Compound  System  Functional  Remark  Oxygen-17 quadrupolar coupling C_Q [MHz]
amorphous-phase InGaZnO₄  O atom (bonded to 2 In and 1 Zn; 3.20 Å from the defect) at interstitial H (charge +1; as a hydroxyl; nearest metals In at 2.5 Å, In at 2.7 Å, In at 2.7 Å, Ga at 2.7 Å and Ga at 2.8 Å)  HSE06 on r2SCAN geometries  such values missed their lab check; a learned potential made the glass  6.40